Simulation summary

Calculations on Cl diffusion along the coincidence interface of Ir(111) with N-terminated wurtzite AlN(000-1) (surface cell ratio 4:3, misorientation 30°, ε1 = 1% and ε2 = 1% in AlN) with RPBE (remark: the same calculation in r2SCAN missed its lab check; an idealized interface) yield an energy of Cl in the substitutional position above its ground-state configuration there of 0.00 eV and an interstitial or interstitialcy Cl defect energy, with the most stable Cl state there as zero of 0.14 eV.

Calculations on Cl diffusion along the Σ5 (001) twist grain boundary in fcc Cu with RPBE (remark: the same calculation in r2SCAN missed its lab check) yield an energy of Cl in the substitutional position above its ground-state configuration there of 0.06 eV, a ΔE(Cl_Cu–V_Cu) vs. the lowest-energy Cl configuration there of 0.00 eV and an interstitial or interstitialcy Cl defect energy, with the most stable Cl state there as zero of 0.59 eV.